DFT results

Formula	Space group	System	Theory	Remark	Result
amorphous InGaZnO4 with 6.9 OH per nm²	-	band of the In-O stretch of OH bonded to Ga and In (mixed with the bend of OH bonded to Ga and In; one mode per cell) at the reacting site before the step O-H* + O-AlCl2* → (O)2AlCl* + HCl (earlier: AlCl3 monomer binds at O-H and loses Cl as HCl), 1.2 nm² cell	GGA-PBEsol	such values missed their lab check in r2SCAN+rVV10; one small patch, and a learned potential made the glass; other bonds also changed, which the equation doesn't show; less sure, as it couples to atoms that were held	harmonic vibrational frequency 457 1/cm
gallium phosphide	-	O atom occupying a P lattice site (OP), charge 0, C3v symmetry, local vibrational mode: the only one, 2-fold degenerate	r²SCAN	may lie within the host's longitudinal optical band	harmonic frequency 409 1/cm; harmonic wavenumber for a supercell of 64 lattice sites with single-k-point sampling 406 1/cm
clean Ir(111)	-	band of the rock of CH3 bonded to O (2 modes per cell) at the reacting site before the step OMe* + H* → MeOH (earlier: MeOH dissociates at a bond to H), 1.0 nm² cell	r2SCAN+rVV10	such values missed their lab check in r2SCAN+rVV10	intensity-weighted harmonic frequency ΣI_iω_i/ΣI_i 1134 1/cm; harmonic frequency of the deuterated isotopologue (D replacing H) 899 1/cm
β-Si3N4(0001) with 6.0 NH2 and 6.0 NH per nm²	-	band of the antisymmetric Si-N stretch of NH2 bonded to two Si (one mode per cell) at the reacting site before the step N-MoF5* + NH3 → N-MoF4(NH2)* + HF (earlier: MoF6 binds at N-H and loses F as HF; one surface proton had also moved), 1.5 nm² cell	GGA-PBEsol	such values missed their lab check in r2SCAN+rVV10; less sure, as it couples to atoms that were held	harmonic vibrational frequency 729 1/cm
clean Mo(110)	-	band of the rock of CH3 bonded to N (mixed with the antisymmetric N-C stretch of CH3 bonded to N; the 4th highest in wavenumber of 4 such; one mode per cell) at the reacting site before the step NMe2* → MeN=CH2* + H* (earlier: NMe2 is adsorbed alone), 1.1 nm² cell	GGA-PBEsol	such values missed their lab check in r2SCAN+rVV10	harmonic vibrational frequency 992 1/cm
α-cristobalite SiO2(101) slab bearing 4.9 single silanols (≡Si-OH) per square nanometer of surface	-	band of the Hf-O stretch of OH bonded to Hf (mixed with the bend of OH bonded to Hf; the higher in wavenumber of 2 such; one mode per cell) at the reacting site before the step Hf-O-H* + ZrCl4 → Hf-O-ZrCl3* + HCl (earlier: HfCl4 binds at O-H and loses Cl as HCl, then H2O replaces the grafted group's Cl with OH, releasing HCl (three times)), 1.6 nm² cell	rev-vdW-DF2	such values missed their lab check in r2SCAN+rVV10; less sure, as it couples to atoms that were held	harmonic vibrational frequency 609 1/cm
ferroelectric orthorhombic hafnium oxide	-	Si–Ta defect pair (SiHf–TaHf), charge +1, C1 symmetry, local vibrational mode: the 3rd highest of 3	PBEsol at r2SCAN's lattice	its lab check passed, but had no case like this; the structure may be metastable in r2SCAN; may lie within the host's longitudinal optical band	harmonic frequency 767 1/cm
AlN(10-10), with one NH2 on each top Al and one H on each top N	-	band of the Al-N stretch of NH2 bonded to Al (mixed with the motion of the slab's own bonds; 5 modes per cell) at the reacting site before the step N-H* + N-Hf(NH2)3* → (N)2Hf(NH2)2* + NH3 (earlier: HfCl4 binds at N-H and loses Cl as HCl, then NH3 replaces the grafted group's Cl with NH2, releasing HCl (three times)), 0.9 nm² cell	rev-vdW-DF2	-	intensity-weighted harmonic frequency ΣI_iω_i/ΣI_i 735 1/cm
hydroxylated α-Al2O3(0001) with a bridging OH density of 15.3 nm⁻²	-	band of the bend of OH bonded to two Al (mixed with the bend of OH bonded to two Al and Ti; the 2nd highest in wavenumber of 3 such; one mode per cell) at the reacting site after the step O-SiMe3* + TiCl4 → O-TiCl3* + SiMe3Cl (earlier: SiMe3(NMe2) binds at O-H and loses NMe2 as HNMe2), 1.4 nm² cell	r2SCAN+rVV10	such values missed their lab check in r2SCAN+rVV10; the product may have lower forms; less sure, as it couples to atoms that were held	harmonic vibrational frequency 860 1/cm
clean Ru(0001)	-	band of the antisymmetric C-H stretch of CH3 bonded to N (the 3rd highest in wavenumber of 3 such; one mode per cell) at the reacting site after the step Ta(NMe2)5 → Ta(NMe2)4* + NMe2*, 1.0 nm² cell	GGA-PBEsol	such values missed their lab check in r2SCAN+rVV10; another conformer than in r2SCAN+rVV10; the product may have lower forms	harmonic vibrational frequency 2856 1/cm
clean silicon (100) surface with p(2×2) dimer buckling	-	band of the symmetric N-C stretch of CH3 bonded to N (mixed with the rock of CH3 bonded to N; the higher in wavenumber of 2 such; 2 modes per cell) at the reacting site after the step HfCp(NMe2)3 → Hf(C5H5)(NMe2)2* + NMe2*, 1.2 nm² cell	r2SCAN+rVV10	the product may have lower forms	intensity-weighted harmonic frequency ΣI_iω_i/ΣI_i 972 1/cm; harmonic frequency of the deuterated isotopologue (D replacing H) 834 1/cm
wurtzite BeO	P63mc	B on Be's site next to a vacancy of Be, charge -1, Cs symmetry, local vibrational mode: the only one, mainly a stretch of O-B	RPBE at r2SCAN's lattice	its lab check passed, but had no case like this; may lie within the host's longitudinal optical band	harmonic frequency 1129 1/cm
wurtzite GaN	P63mc	Ca on Ga's site next to S on N's site, charge 0, C3v symmetry, local vibrational mode: the 2nd highest of 2, mainly a stretch of Ga-S, degenerate, in a phonon gap	RPBE at r2SCAN's lattice	its lab check passed, but had no case like this	harmonic frequency 407 1/cm
zinc-blende GaAs	F-43m	N on As's site next to Zn on Ga's site, charge -1, C3v symmetry, local vibrational mode: the highest of 2, 2-fold degenerate	HSE06 at r2SCAN's lattice	-	harmonic wavenumber for a supercell of 64 lattice sites with single-k-point sampling 507 1/cm
HZO	#7	La–H defect pair (La_{Zr}–H_{i}), polar orthorhombic phase, Hf and Zr in alternate (001) planes, charge -2, C1 symmetry, local vibrational mode: the 2nd highest of 3	HSE06 at r2SCAN's lattice	-	harmonic wavenumber for a supercell of 96 lattice sites with single-k-point sampling 1195 1/cm
zinc telluride	-	N–vacancy defect pair (NTe–VTe), charge +1, Cs symmetry, local vibrational mode: the 4th highest of 6 found about its light atoms, mostly of atoms other than the defect's N	r²SCAN	the structure may be metastable in r2SCAN; further local modes may be missing	harmonic frequency 240 1/cm